Calculated properties

gaseous AgCl, name: silver monochloride | r²SCAN-D4//ωB97X-D3(BJ) | vertical IE: 9.96 eV
amorphous oxide with a metal composition of In:Ga:Zn = 1:2:1, Ga atom (neighbours O at 1.83, 1.87 and 1.90 Å; H at 1.55 Å; nearest metal Ga at 3.16 Å; 1.55 Å from the defect) at an O vacancy holding two H (charge 0; as two H on metals; the missing O was bonded to 1 In, 2 Ga and 1 Zn; nearest metals Ga at 1.8 Å, Ga at 2.1 Å, In at 2.1 Å, Zn at 2.6 Å and Zn at 3.6 Å) | r²SCAN ΔSCF (remark: not checked against measurements; a learned potential made the glass) | Ga 2p binding energy relative to the average for gallium in the defect-free film: -0.39 eV
Lu-substituted wurtzite AlN (33.3% cation-site substitution), film orientation (0001), biaxial strain 0%, one Al32Lu16N48 SQS, switching path: uniform, via layered hexagonal | r²SCAN+rVV10 | volume per cation site at the transition state: 22.29 Å3 | axial ratio c/a at the transition state: 1.418 | computed band gap Eg (at the transition state): 1.8 eV
alpha-aluminum(III) oxide, Rh atom occupying an Al lattice site, total magnetic moment 1 μB for q = -1 and 2 μB for q = -2 | HISS + one-dimensional multiphonon theory with HSE06 coupling (remark: the carrier changes its orbital on the way; such values missed their lab check badly, and real capture can be far faster) | direct multiphonon electron capture cross-section at room temperature, charge state -1: 5e-18 cm²
β-Si3N4 (P63/m), As on Si's site, net spin 0 μB at charge -1 and 1 μB at charge -2 | HSE06 hybrid DFT (remark: it has rearranged away from the named sites; one charge is never the lowest (negative U); such values missed their lab check) | PL band width W(0 K) for hole capture by the -2 state: 0.59 eV
gas-phase reaction Al(N(CH3)2)2(Me-amd) → Al(N(CH3)2)2 + Me-amd, Me-amd: N,N'-dimethylacetamidinate | RPBE//PBE0-D3(BJ) (remark: not checked against measurements) | reaction enthalpy at 298 K: 399.8 kJ mol⁻¹
the aqueous cleavage of the Sn-O bond of Sn(OH)3-OSn(OH)2CH3 (a cluster model of a tin-oxo resist) by HCl, 3 further explicit waters, etchant at 1 mol/L, its parts already together, a path on which the metal first binds the new group | r²SCAN-D4/SMD//B3LYP-D4 (remark: this method missed its lab check; the metal has fewer neighbors than in many solids, so may react far more easily than its film; the metal may hold too few waters; ωB97M-V's barriers on metals are below measured ones; forms with a further bridge, which can be much lower, were left out) | ΔG‡ at 25 °C (maximum rise in G from the reactants or any prior minimum): 30.8 kJ mol⁻¹ | log10 of the per-bond transition state theory rate in s⁻¹ at 25 °C with 1 M preformed etchant complex: 7.4
bare a-InGaZnO4, Al atom (in CH3AlCl; bonded to C and Cl, and to 2 O of the surface) of reacted AlMe2Cl (split into CH3AlCl (on O) and CH3 (on O)), areal coverage of 0.86 per square nanometer | r²SCAN ΔSCF on r²SCAN+rVV10 geometries (remark: not checked against measurements; one small patch, and a learned potential made the glass; other products may be lower) | Al 2p3/2 core-level shift (CLS) referenced to Al coordinated by 2 C and Cl in the free AlMe2Cl molecule: -0.69 eV | initial-state part of the Al 2p3/2 shift (relative to Al bonded to 2 C and Cl in gaseous AlMe2Cl): 0.53 eV | final-state (screening) part of the Al 2p3/2 shift (relative to Al bonded to 2 C and Cl in gaseous AlMe2Cl): -1.22 eV
zinc-blende GaSb (F-43m), Hf on Ga's site, in the growth that favours it most, with chemical potentials relative to the elements of -1.19 eV for Hf and -0.19 eV for Ga | r²SCAN+rVV10 with HSE06 band edges (remark: an unsure finite-size correction; the defect may not keep this charge in a larger cell; not checked against measurements) | charge-state -2 formation energy (EF at the VB maximum): 4.83 eV
freestanding HfO2 membrane with (101) faces and 5 cation layers, derived from the tetragonal P42/nmc polymorph, hkl in the 3.6 × 3.6 × 5.2 Å cell setting, 3 H2O/45 Å² adsorbed on each face | r²SCAN+rVV10 (remark: not checked against measurements) | bulk energy difference ΔE, parent phase minus monoclinic (P21/c) phase: 127.8 meV per cation
the gas-phase ion-pair formation e⁻ + Al(acac) → Al⁺ + acac⁻ + e⁻, acac: acetylacetonato | ωB97M-V//ωB97X-D3(BJ) (remark: not checked against measurements) | thermodynamic threshold energy at 0 K: 8.16 eV
gas-phase reaction AlCl2(O2CH) → AlCl2 + O2CH | a collision-limit estimate on PBE0-D3(BJ) (remark: not checked against measurements) | log10 of an upper bound on the high-pressure rate constant in s⁻¹ at 200 °C: -39.4 | log10 of an upper bound on the high-pressure rate constant in s⁻¹ at 300 °C: -29.1 | log10 of an upper bound on the high-pressure rate constant in s⁻¹ at 400 °C: -21.8
gaseous Co(acac)2, name: bis(acetylacetonato)cobalt | B2GP-PLYP-D3(BJ)//ωB97X-D3(BJ) (remark: not checked against measurements) | vertical IE: 8.45 eV | adiabatic ionization energy: 7.84 eV
an isolated pair of neutral B and Au atoms, lowest electronic state found, head-on collision, by centre-of-mass energy | scalar-relativistic CCSD(T) (remark: not checked against measurements) | r_min(E = 1000 eV): 0.427 Å | r_min(E = 3000 eV): 0.2795 Å
a-GaZnO (Ga:Zn = 1:5), Zn atom (bonded to 4 O; 2.57 Å from the defect) at interstitial H (charge +1; as a hydroxyl; nearest metals Ga at 2.3 Å, Zn at 2.6 Å, Ga at 2.7 Å, Zn at 2.9 Å and Zn at 3.1 Å) | HSE06 on r²SCAN geometries (remark: such values missed their lab check; a learned potential made the glass) | ⁶⁷Zn NQCC (C_Q): 19.7 MHz
bare Cu(111), reaction [C2H3O2]* + HfCp(NMe2)3 → NMe2* + [C2H3O2]Hf(C5H5)(NMe2)2* (HfCp(NMe2)3 = (cyclopentadienyl)tris(dimethylamido)hafnium) at a full inhibitor layer of acetic acid (bound by AcOH → C2H3O2* + ½ H2; 6.7 per nm²), 1.48 nm² cell, gas at 10 Pa | transition-state theory on optB88-vdW//r²SCAN+rVV10 (remark: not checked against measurements; a surface atom is drawn up, over an unknown barrier; from a constrained structure, not a true saddle; the final products' energy is unknown; with estimated vibrations) | lg(r_net / s⁻¹) per site, competing pathways excluded, T = 150 °C: -21.5 | lg(r_net / s⁻¹) per site, competing pathways excluded, T = 250 °C: -17.9 | lg(r_net / s⁻¹) per site, competing pathways excluded, T = 350 °C: -15.4
wurtzite BeO (P63mc), interstitial H, in its lowest form at each charge | HSE06 hybrid DFT (remark: not checked against measurements) | ΔE_form at ε_vol = -1.5% (hydrostatic), q = +1, EF at VBM: 98 meV | ΔE_form at ε_vol = +1.5% (hydrostatic), q = +1, EF at VBM: -98 meV | E_form(ε_biax = -2%) − E_form(ε_biax = 0), (001) plane, q = +1, EF = EV: 168 meV | E_form(ε_biax = +2%) − E_form(ε_biax = 0), (001) plane, q = +1, EF = EV: -55 meV | strain-induced shift in formation energy for charge state q = +1 with EF at the valence band maximum, uniaxial stress along [100], ε = -1%: 25 meV | strain-induced shift in formation energy for charge state q = +1 with EF at the valence band maximum, uniaxial stress along [100], ε = +1%: -9 meV
cubic metallic silver (Fm-3m), free-standing (111) nanofilm (thickness 3.08 nm), d = 13 ML, current parallel to [10-1], T = 300 K | r2SCAN meta-GGA (remark: not checked against measurements) | ballistic conductance per unit width G/W: 35.7 G₀/nm | area-normalized ballistic conductance: 0.898 ×10¹⁵ S/m² | conductance per unit cross section relative to bulk in the ballistic limit: 0.990 | (σ/τ)/(σ/τ)_bulk at equal constant τ: 0.948
a (111) superlattice of perovskite SrTiO3 and BaTiO3, 1 and 1 cation planes in turn, stress-free, space group R3m, pseudocubic axes a ≤ b ≤ c, single domain at 0 K and fixed strain | DFT-LDA (remark: the same calculation in r2SCAN+rVV10 missed its lab check; functionals disagree over twofold along one direction; the cell is polar, so this may be a frozen ferroelectric's response; omits the quantum motion that keeps real SrTiO3 non-polar) | mean static relative permittivity: 252 | static permittivity ε⊥ perpendicular to the layers: 141 | total (electronic + ionic) dielectric constant along a: 252 | static κ along the b axis: 252 | static permittivity εc: 252
amorphous In-Ga-Zn oxide (In:Ga:Zn = 3:2:1), Ga atom (neighbours O at 1.84, 1.86, 1.88 and 1.91 Å; H at 1.91 Å; nearest metal Zn at 2.87 Å; 1.91 Å from the defect) at interstitial H (charge 0; as H on metal; nearest metals Ga at 1.9 Å, In at 2.4 Å, In at 2.5 Å, In at 2.6 Å and Ga at 2.9 Å) | r2SCAN meta-GGA (remark: a learned potential made the glass; this method's Ga and In couplings were 30 to 70% too small in two measured radicals; the isotropic part lacks core polarization; this form is never the stable one in HSE06) | ⁶⁹Ga isotropic HFC constant: -209 MHz | smallest-magnitude principal value of the ⁶⁹Ga hyperfine tensor: -192 MHz | principal ⁶⁹Ga HFCC (middle in magnitude): -218 MHz | largest-magnitude ⁶⁹Ga A-tensor principal component: -219 MHz
diamond cubic Si (Fd-3m), Mg on Si's site, charge -2, no free-carrier scattering, 1e20 defects/cm³ | r²SCAN + T-matrix and Boltzmann transport (remark: this method missed its lab check on dopants that give free carriers) | lattice contribution to thermal conductivity at room temperature including boundary scattering with Lb = 20 nm: 13.2 W/(m·K) | lattice contribution to thermal conductivity at room temperature including boundary scattering with Lb = 100 nm: 25.9 W/(m·K) | lattice contribution to thermal conductivity at room temperature including boundary scattering with Lb = 1000 nm: 44.5 W/(m·K)
a-InZnO (In:Zn = 1:3), Zn atom (bonded to 4 O; 1.68 Å from the defect) at an O vacancy (charge +2; the missing O was bonded to 3 In and 1 Zn; nearest metals Zn at 1.7 Å, In at 2.6 Å, In at 2.7 Å, In at 2.8 Å and Zn at 3.2 Å) | LAK on r²SCAN geometries (remark: such values missed their lab check; a learned potential made the glass; includes a lasting rearrangement of the glass) | ⁶⁷Zn NQCC (C_Q): 26.4 MHz
substitutional arsenic impurity on a host site 0.7 Å below the stepped (321) face of molybdenum | BEEF-vdW on rescaled rev-vdW-DF2 geometries (remark: the same calculation in rev-vdW-DF2 missed its lab check on pure metals) | substitution energy of As for Mo (As referenced to gas-phase AsH3 minus 3/2 H2, Mo to solid Mo): -2.22 eV | segregation energy ΔE_seg referenced to a like site 4.0 Å beneath the surface (negative values favour this site): -2.03 eV
2H-MoS2 (P63/mmc) with Ta on 12.5% of the Mo sites (2.3×10²¹ cm⁻³), bulk layered crystal, periodic array of neutral dopants, at the undoped r2SCAN+rVV10 lattice, no spin-orbit coupling | TASK on r²SCAN+rVV10 geometries (remark: not checked against measurements) | free-hole density normalized to the dopant density (p/N_dop): 1